PrCoSi$_3$ (100) surface [No. 107] | learned potential, on a structure that it relaxed and DFT didn't | E$_{ads}$ of CH$_3$ (MLIP energy and geometry, no DFT relaxation) 0.17 eV